According to a mean-field microkinetic model on rev-vdW-DF2 (worse than guessing on published processes), thermal ALD of Mo on Mo(111) from MoO2Cl2, then O2 (doses: 10 Pa for 2 s then 100 Pa for 10 s, with 5 s purges) (remark: this model missed its lab check; a real surface may go on oxidising; saturation is unsure, as dense layers rebuild the surface; no growth of Mo, with solid MoO2 favoured; that may be false, as this functional puts deposition too far uphill) has a net growth per cycle of molybdenum at a deposition temperature of 400 °C of -0.0089 atoms/nm².
According to a mean-field microkinetic model on optB88-vdW//rev-vdW-DF2 (worse than guessing on published processes), thermal ALD of MoSi2 on Si-terminated hexagonal MoSi2(10-11) from Mo(PF3)6, then SiH3CH3 (doses: 10 Pa for 2 s then 100 Pa for 10 s, with 5 s purges) (remark: this model missed its lab check; saturation is unsure, as dense layers rebuild the surface; no growth of MoSi2; that may be false, as this functional puts deposition too far uphill; not yet steady) has a net growth per cycle of molybdenum at a deposition temperature of 100 °C of 0.00 atoms/nm² and a net growth per cycle of silicon at a deposition temperature of 100 °C of 0.0053 atoms/nm².
According to a mean-field microkinetic model on optB88-vdW//rev-vdW-DF2 (worse than guessing on published processes), thermal ALD of Mo5Si3 on Si-terminated Mo5Si3(110) using MoOCl4, SiHCl3 and H2 in sequence (doses: 10 Pa for 2 s then 100 Pa for 10 s then 100 Pa for 10 s, with 5 s purges) (remark: this model missed its lab check; some by-products' volatility is assumed; saturation is unsure, as dense layers rebuild the surface; no growth of Mo5Si3, with solid SiO2 favoured; that may be false, as this functional puts deposition too far uphill) has a net growth per cycle of molybdenum at a deposition temperature of 100 °C of 0.00 atoms/nm², a net growth per cycle of silicon at a deposition temperature of 100 °C of -0.011 atoms/nm², a net growth per cycle of molybdenum at a deposition temperature of 300 °C of 0.00 atoms/nm² and a net growth per cycle of silicon at a deposition temperature of 300 °C of 0.00 atoms/nm².